First-principles data

Q: What does r2SCAN+rVV10 give for an individual W adatom on the (110) face of tungsten?
A: The minimum adatom–W distance at the TS of the lowest-barrier hop is 2.39 Å, the z$_{TS}$ − z$_{top}$(clean) for the lowest-barrier hop is 1.88 Å, the Bader charge at the saddle point of the lowest-barrier hop is -0.16 e and the size of the adatom's Hirshfeld spin moment at the activated state of the easiest hop is 0.00 Bohr magnetons.